Rb2NaAgTiSe4 (space group C222), at 8 GPa | DFT-PBEsol (remark: without LO-TO splitting) | top zone-centre optical mode 373 cm⁻¹
Sr4Sc4In3Ga (space group I4mm, No. 107), +2% uniaxial strain along [110], other dimensions held | DFT-PBEsol | density of states N(E) averaged over approximately E_F ± 0.4 eV 0.779 states/eV per atom | total energy per atom referenced to zero strain 2.115 meV/atom | applied uniaxial stress (σ > 0 for tension) 1.244 GPa
Pt2NiCuAl2 (space group R3m, No. 160), +2.25% shear strain between [1-100] and [11-20] | DFT-r2SCAN | mean nearest-neighbour (NN) spacing 2.471 Å | minimum distance from Al to its nearest neighbors 2.454 Å | d_max from Al to its first coordination shell 2.544 Å
LaYCuZn (space group F-43m, No. 216), on the lattice of LaYAgZn | AM05 | density of states N(E) averaged over approximately E_F ± 0.2 eV 1.018 states/eV per atom | average band velocity magnitude at E_F 3.082 10⁵ m/s